First-principles data

| compound | symmetry | functional | result |
|---|---|---|---|
| Sr₅NpN₅ | C2 | r2SCAN meta-GGA | electron effective mass along b 0.64 m0; electron effective mass at 10° from [101̄] 3.1 m0; electron effective mass at 17° from [101] 14 m0 |
| C₉H₁₀AgClN₆O₄ | P1̄ | r2SCAN+rVV10 | electron effective mass at 15° from [110] 4.5 m0; electron effective mass at 15° from [11̄0] 8.8 m0 |
| CaBiSe₂F | P4/nmm | r2SCAN+rVV10 | conduction-band effective mass parallel to the ab plane 0.13 m0; electron mass parallel to the c-axis 8.0 m0 |
| KYO₂ | R3̄m | r2SCAN meta-GGA | conduction-band effective mass parallel to the ab plane 0.71 m0; electron mass parallel to the c-axis 0.69 m0 |
| Na₅NdW₄O₁₆ | I4₁/a | r2SCAN meta-GGA | conduction-band effective mass parallel to the ab plane 6.6 m0; electron mass parallel to the c-axis 13 m0 |
| C12H13NO3 | P21 | r2SCAN+rVV10 | electron effective mass along b 4.0 m0 |
| C14H13N3O | P21 | r2SCAN+rVV10 | m_e*[100] 5.2 m0; electron effective mass along b 7.4 m0; effective mass of electrons along the ab-plane normal 18 m0 |
| AuRu(PO₄)₂ | P1̄ | r2SCAN meta-GGA | electron effective mass at 4° from the b axis 0.93 m0; electron effective mass at 14° from [11̄1] 12 m0; electron effective mass at 20° from [101̄] 32 m0 |
| K2MnO4 | Pnma | r2SCAN+U | electron effective mass along b 2.9 m0; m_e*[100] 5.0 m0; electron mass parallel to the c-axis 7.6 m0 |
| Ca6Si2NH | P21/c | r2SCAN meta-GGA | m_e* at 3° from the ab-plane normal 0.26 m0; electron effective mass along b 0.47 m0; effective mass of electrons at an angle of 3° to the crystallographic a axis 0.50 m0 |
| K₂LiRhCl₆ | P3̄m1 | r2SCAN+rVV10 | conduction-band effective mass parallel to the ab plane 1.0 m0; electron mass parallel to the c-axis 12 m0 |
| La2ScInO6 | P21/c | r2SCAN meta-GGA | electron effective mass along b 1.7 m0; conduction-band effective mass at 6° from the c axis 2.3 m0; effective mass of electrons at an angle of 6° to the normal of the (100) plane 4.9 m0 |
| Y2MgRhO6 | R3 | r2SCAN meta-GGA | conduction-band effective mass parallel to the ab plane 4.9 m0; electron mass parallel to the c-axis 9.2 m0 |
| Rb₇Fe₂O₈ | P2₁/c | r2SCAN+U | electron effective mass along b 13 m0; m_e*[100] 18 m0 |
| Sr₂ZnO₂Br₂ | I4/mmm | r2SCAN+rVV10 | conduction-band effective mass parallel to the ab plane 0.32 m0; electron mass parallel to the c-axis 0.73 m0 |
| Na₂AgRhBr₆ | R3 | r2SCAN+rVV10 | conduction-band effective mass parallel to the ab plane 1.6 m0; electron mass parallel to the c-axis 0.91 m0 |